First-principles data

crystal	symmetry	functional	cell volume per atom [Å³ per atom]
AgAl3As2Se2	No. 115	r2SCAN+D4	23.5